Computed values

| formula | space group | case | method | remark | result |
|---|---|---|---|---|---|
| tetragonal (P42/nmc) ZrO2 with Ge on 6.25% of the cation sites | - | clamped to the polar phase's (111) plane at -3% biaxial strain, in its own lowest orientation, one quasi-random Zr30Ge2O64 cell | LDA | the same calculation in r2SCAN+rVV10 missed its lab check; the tetragonal cell is distorted, and is tetragonal only on average | energy relative to the antipolar Pbca film -62.0 meV per formula unit |
| amorphous indium gallium zinc oxide with an atomic ratio of In:Ga:Zn = 2:2:1 | - | Ga atom (bonded to 4 O; 3.28 Å from the defect) at interstitial H (charge +1; as a hydroxyl; nearest metals Ga at 2.2 Å, Ga at 2.5 Å, Ga at 2.7 Å, In at 2.8 Å and Ga at 3.3 Å) | HSE06 on r2SCAN geometries | such values missed their lab check; a learned potential made the glass | C_Q(⁷¹Ga) -12.9 MHz |
| amorphous InGaZnO4 of low density (5.53 g/cm³) | - | In atom (bonded to 5 O; to 4 O without the defect; 2.72 Å from the defect) at an O vacancy holding one H (charge -1; as H on metal; the missing O was bonded to 4 In; nearest metals In at 1.9 Å, In at 2.0 Å, In at 2.5 Å, In at 2.7 Å and Ga at 3.6 Å) | r2SCAN | not checked against measurements; a learned potential made the glass; metals trap two of the electrons, and in HSE06 such forms are almost never as stable as charge +1; includes a lasting rearrangement of the glass; without the cell's charged background, about 0.2 eV higher per unit of positive charge; with the core hole its sign may differ | initial-state ΔBE(In 1s) vs. the In mean in the defect-free film -0.61 eV; initial-state In 1s core-level binding energy shift relative to the same atom in the defect-free structure -0.35 eV |
| InAs (F-43m) with Mg replacing 1.56% of the In atoms (2.8×10²⁰ cm⁻³) | - | ordered neutral dopants, r2SCAN+rVV10 lattice parameters of the pristine host, spin-orbit coupling neglected | r2SCAN | the same calculation in HSE06 missed its lab check | optical band gap widening of the undoped host with the same number of holes in the rigid-band model 0.247 eV; rigid-band optical mass of the undoped host at the same hole density 0.468 m₀; rigid-band unscreened plasma energy of the pristine host at equal hole density 0.904 eV |
| one Cr atom on free-standing graphene with a six-atom hole (one ring) whose 6 rim atoms are replaced by N | - | where it lands | r2SCAN+rVV10 | the spin state depends on the k-mesh | Hirshfeld spin population of Cr, N↑ − N↓ 3.88 μB; total magnetic moment 3 μB |
| structurally rearranged, initially clean (001) face of monoclinic HfO2 with 5.7 oxygen atoms per square nanometer each replaced by 2 Br | - | removal of one surface atom as HfBr4(g), 1.05 nm² supercell | rev-vdW-DF2//r2SCAN+rVV10 | not checked against measurements; a rebuilt layer, which a real surface needn't reach; an upper bound | E_removal (easiest site found, any ligands from the surface) 2.18 eV |
| the Σ61 (954)[-111] symmetric tilt grain boundary in bcc Mo | - | - | PBEsol | not checked against measurements | W_sep 5.19 J m-2 |
| gas-phase protolysis Ru(C2H5)Cp(CO)2 + HI → Ru(C2H5)I(CO)2 + CpH | - | - | ωB97M-V//ωB97X-D3(BJ) | - | Eckart transmission coefficient for the highest-energy transition state at 100 °C 1.1; Eckart transmission coefficient for the highest-energy transition state at 200 °C 1.1; Eckart transmission coefficient for the highest-energy transition state at 300 °C 1.1; Eckart transmission coefficient for the highest-energy transition state at 400 °C 1 |
| the (021) twin boundary in monoclinic ZrO2 | - | - | r2SCAN | a lower structure may exist; may depend on the cell's size | d_min(O-O) 2.44 Å; shortest O-Zr distance 1.88 Å; d_min(Zr-Zr) 3.19 Å |
| α-Al2O3 | R-3c, no. 167 | Cu interstitial (Cu_i), charge +3, spin 1, about S6 symmetry, nucleus: Al with 6 O at 1.80 to 2.11 Å, 2.85 Å from the atom with the most spin, mean of 6 alike | HSE06 | - | aluminum-27 nuclear quadrupole coupling eQV_zz/h -3.02 MHz; EFG asymmetry (Vxx − Vyy)/Vzz 0.65; ∫(ρ↑ − ρ↓) dV over the atom's Voronoi cell -0.002 electrons; integrated p spin density inside the atomic PAW sphere -0.001 electrons |
| ZnO | - | Si–vacancy complex (SiZn–VZn), charge 0, atom: Si with 4 O at 1.62 to 1.68 Å, part of the defect | PBEsol ΔSCF on r2SCAN geometries | such values missed their lab check; the frozen core may make Si's shifts 10 to 20% too large | Si 2p XPS chemical shift vs. Si on the Zn site (q = +2) -0.87 eV |
| InP | - | indium–phosphorus divacancy (VIn–VP), charge +1, spin 1/2, about Cs symmetry, nucleus: P with 3 In at 2.51 to 2.53 Å, 3.98 Å from the atom with the most spin, mean of 2 alike | r2SCAN on HSE06 geometries | - | ∫(ρ↑ − ρ↓) dV over the atom's Voronoi cell 0.032 electrons |
| aqueous cleavage of the Sn-O bond of Sn(CH3)(OH)2-OSn(OH)2CH3 (a cluster model of a tin-oxo resist) by OH⁻ | - | 3 additional explicit water molecules, 1 M etchant, hydrolysis | r2SCAN-D4/SMD//B3LYP-D4 | this method missed its lab check; no saddle was found, so a constrained structure stands in for it; includes the metal's uptake of water; the metal may hold too few waters; forms with a further bridge, which can be much lower, were left out | relative Gibbs free energy of the Sn–O cleavage TS at 25 °C (separated reactants = 0) -30.5 kJ mol⁻¹ |
| cleavage of the IrBr–Cl bond in gas-phase IrClBr | - | - | PBE0-D3(BJ)//ωB97X-D3(BJ) | not checked against measurements | ΔE_diss(0 K) 3.98 eV |
| clean Cu(111) surface | - | reaction Ru(chd)(CO)3 → RuC8H7O2* + H* + CO* (in which further bonds part too; Ru(chd)(CO)3 = tricarbonyl(1,3-cyclohexadiene)ruthenium), in-plane cell area 0.88 nm², pressure of the gas 10 Pa | transition-state theory on optB88-vdW//r2SCAN+rVV10 | r2SCAN+rVV10 missed its lab check on sticking probabilities; a lower, reacted state exists; assumes that the H is carried off; other bonds change too; with estimated vibrations | base-10 logarithm of the per-site net rate in s⁻¹ at 150 °C, assuming no competing reactions -7.6; base-10 logarithm of the per-site net rate in s⁻¹ at 250 °C, assuming no competing reactions -6.2; base-10 logarithm of the per-site net rate in s⁻¹ at 350 °C, assuming no competing reactions -5.2; base-10 logarithm of the per-site net rate in s⁻¹ at 450 °C, assuming no competing reactions -4.4 |
| the reaction Ta((CH3)3CN)(NH)* → Ta(NH)* + (CH3)3CN* on N-terminated ε-TaN(10-11) | - | - | r2SCAN+rVV10//rev-vdW-DF2 | this method puts whole depositions too far uphill | ΔE_rxn (species adsorbed separately) -0.05 eV |
| Ta2N | P-31m | F trapped at a vacancy of Ta, F next to 3 Ta and 3 N | r2SCAN | rough, from a coarse k-mesh | relaxation volume -1.0 Å³ |
| gaseous BCl(OEt) | - | name: chloro(ethoxo)boron | binary-encounter-Bethe (BEB) theory on Hartree-Fock orbitals with an ωB97M-V threshold | not checked against measurements | peak electron-impact total ionization cross section (TICS) 11.3 Å²; energy of the electron-impact ionisation cross-section maximum 78 eV |
| atomic O adsorbed on α-cristobalite SiO2(101) with 4.9 Si-CH3 per nm² | - | surface concentration 0.61E14 cm-2 | r2SCAN+rVV10 | not checked against measurements; at best metastable, as a reacted form is lower in r2SCAN+rVV10 | energy of adsorption, negative when adsorption is favorable -0.21 eV; adsorption energy with respect to 1/2 O2(g) 2.62 eV |
| ZrCu2Zn | Fm-3m, no. 225 | after r2SCAN structural relaxation | r2SCAN with spin–orbit coupling + Boltzmann transport with a constant relaxation time | the same calculation in r2SCAN missed its lab check on Hall coefficients for a constant mean free path | low-field ordinary Hall constant at 295 K (positive if hole-like) 1.06 ×10⁻¹⁰ m³/C |
| dissociation of adsorbed MoNBr into adsorbed MoN and Br on Mo/N-terminated β-Mo2N(001) | - | - | harmonic transition-state theory on optB88-vdW//rev-vdW-DF2 | the same calculation in rev-vdW-DF2 missed its lab check on barriers; the saddle has no imaginary mode on a rigid slab | log10 of the forward rate constant in s⁻¹ at 200 °C 5.8; log10 of the forward rate constant in s⁻¹ at 300 °C 7.0; log10 of the forward rate constant in s⁻¹ at 400 °C 7.8; log10 of the reverse rate constant in s⁻¹ at 300 °C, per site at unit coverages 10.3 |
| Br + SiH3CH3 → HBr + SiH2CH3 (abstraction, gas phase) | - | - | collision-limit rate theory on r2SCAN-D4//ωB97X-D3(BJ) | no saddle was found, and the real rate may be far lower | log10 rate constant (upper bound, cm3 molecule-1 s-1, 100 °C, high-P limit) -9.4; log10 rate constant (upper bound, cm3 molecule-1 s-1, 200 °C, high-P limit) -9.4; log10 rate constant (upper bound, cm3 molecule-1 s-1, 300 °C, high-P limit) -9.3; log10 rate constant (upper bound, cm3 molecule-1 s-1, 400 °C, high-P limit) -9.3 |
| substitutional fluorine impurity (F_O) in amorphous In-Ga-Zn-O of composition In:Ga:Zn = 1:4:1 | - | Fermi level at Ec, μ referenced to ½E[F2] and ½E[O2] | DD-PBE0 | a learned potential made the glass; not checked against measurements | site-to-site standard deviation of the formation energy in charge state +1 0.44 eV |
| vacancy on an O site in an Ru(0001)/a-SiO2/Ru(0001) stack enriched by 1.1 O atoms per square nanometre | - | site in the amorphous SiO2 film with 2 Si bonds, 8.0 Å from the electrode's outermost plane at interface 2, 10.5×10¹³ cm⁻² | r2SCAN | one site in one model; not checked against measurements | defect formation energy at the electrode Fermi level, referenced to O2 molecules 5.71 eV; O scavenging energy with the electrode interior taking up this site's O interstitially (negative = energy gain) 6.65 eV; ΔE_seg of O from this site to the nearer interface (negative = favourable) 2.69 eV |
| the reaction TiCl4* + H* → TiCl3* + HCl* on Si-terminated C49-TiSi2(021) (axes a < c < b) | - | - | harmonic transition-state theory on r2SCAN+rVV10//rev-vdW-DF2 | the same calculation in rev-vdW-DF2 missed its lab check on barriers; the surface itself rearranges; the path may rise further; only an estimate, as no saddle converged | log10 of the reverse rate constant in s⁻¹ at 300 °C, per site at unit coverages 9.8 |
| β-Si3N4 | P6_3/m, no. 176 | substitutional Ge impurity at the N site (GeN), charge 0, spin 1/2, on the N site with 3 Si at a mean 1.73 Å, about C3h symmetry, nucleus: N with 3 Si at 1.73 Å, 5.77 Å from the atom with the most spin, mean of 2 alike | HSE06 | this charge is never the stable one | nitrogen-14 hyperfine interaction tensor eigenvalue closest to zero 0.33 MHz; ¹⁴N HFC principal value Aii (second largest in magnitude) 0.33 MHz; ¹⁴N HFC tensor principal value of greatest magnitude 1.02 MHz; core polarisation term of the ¹⁴N isotropic HFCC -0.18 MHz |
| an O vacancy with added N near the interface of amorphous Al2O3 on amorphous InGaZnO4 | - | 1.6 Å into the amorphous InGaZnO4 from interface 2 | HSE06 | one site in one model | M_tot (spin) for charge state -1 0.00 μB; d_min of the N atom (bond to Zn, q = -1) 1.892 Å; net atomic charge on the N atom from IAO population analysis, charge state -1 -1.32 e |
| bcc-Mo(110)/W2N/bcc-Mo(110) with a roughly 10 Å melt-quenched W2N layer | - | lowest-energy of 3 small samples, layers listed bottom to top, close-packed rows parallel | r2SCAN | a learned potential made the glass; the film has reacted with the leads | Q_Bader/A of the lower Mo 5.0 e/nm²; net sheet charge density of the W2N (Bader partitioning) -8.7 e/nm²; net sheet charge density of the upper Mo (Bader partitioning) 3.7 e/nm² |
| β-Ga2O3(-201) capped with amorphous Al2O3 | - | mean line of the regular O atoms inside the amorphous Al2O3 in a stack | PBEsol on HSE06 geometries | one small model of the interface; the glass has partly ordered | standard deviation of per-atom O 1s shifts in the initial-state approximation 0.45 eV |
| GaF3(01-12) at its fivefold site | - | reaction Ga* + 3 F* + 2 PMe3(g) → Ga vacancy + GaF3(PMe3)2(g) at a top Ga atom (originally bonded to 5 F), 2.01 nm² cell | r2SCAN+rVV10 | not checked against measurements | net reaction energy per atom removed 2.12 eV |
| MgO | - | N interstitial (N_i) | r2SCAN | the spin is unsure; a lower state may be missing; the guest may have taken a host atom's site | number of unpaired electrons in the -3 charge state 0.0 |
| the reaction Ru(tmm)(CO)3* → Ru(CH2C(CH)CH2)(CO)3* + H* on Ru(0001) precovered with 3.8 NH per nm² | - | 1.59 nm² cell, tmm: trimethylenemethane | harmonic transition-state theory on RPBE//rev-vdW-DF2 | may be too fast, as any rise to the separated fragments isn't counted | log10 of the unblocked reaction probability per gas-surface encounter at 300 °C (no blocking by the layer) -5.8 |